DD-PBE0 on r2SCAN geometries predicts that In interstitial in carbon-doped oxide (SiCOH) with CH3:Si = 2:3 (averaged over the lowest-energy site in each cell) (remark: not checked against measurements; the glass is a bond-switching model) has a double donor level (+/2+) above E_v of 1.81 eV and a donor level (0/+) above E_v of 6.85 eV. scalar-relativistic r2SCAN predicts that the isolated neutral Ca–Co diatomic system (lowest state found, positive when the dipole vector (− to +) points toward Co) has a dipole moment with the atoms 0.5 Å apart of -3.37 D, a dipole moment with the atoms 0.6 Å apart of 2.15 D, a dipole moment with the atoms 0.7 Å apart of -0.18 D, a dipole moment with the atoms 0.8 Å apart of -1.05 D, a dipole moment with the atoms 0.9 Å apart of -1.81 D and a dipole moment with the atoms 1 Å apart of -2.59 D. r2SCAN+rVV10 predicts that the reaction [C4H9S]* + MoCl5 → Cl* + [C4H9S]MoCl4 at a full inhibitor layer of butanethiol (bound by BuSH + OH* → C4H9S* + H2O; 4.1 per nm²), less one molecule per cell, on a-MoO₃ with 4.1 OH/nm² (Mo native oxide model) (slab cell with a surface area of 1.46 nm²) (remark: one patch of a glass that a learned potential made) has an atoms-in-molecules (AIM) charge of the reacting S atom at the transition state of -0.43 e and an atoms-in-molecules (AIM) charge of the reacting Cl atom at the transition state of -0.58 e. HSE predicts that a pair made of C on the N site and a vacancy on the N sublattice in wurtzite AlN (q = +1, S = 1/2, approximate Cs symmetry) has a sum of Al atomic spin populations of 0.66 electrons, a sum of C atomic spin populations of 0.12 electrons and a sum of N atomic spin populations of 0.23 electrons.